La3Y3Bi3Te2Se (Cm), 3 GPa
functional: PET-MAD-S 1.6 (machine-learned potential)
softest optical mode frequency at q = 0 (negative if unstable): 40.35 cm-1

K3InBr4 (I4/mmm)
functional: PBEsol
softest optical mode frequency at q = 0 (negative if unstable): 15.39 cm-1
average ε_∞: 3.550
directionally averaged long-wavelength refractive index: 1.884

Nb5Ru (P4/mmm), +1.6% axial strain along [100] at fixed cross-section
functional: HSE06
softest optical mode frequency at q = 0 (negative if unstable): 79.55 cm-1

Sc2OS2 (Cmc21)
functional: r2SCAN+D3(BJ)
softest optical mode frequency at q = 0 (negative if unstable): 135.1 cm-1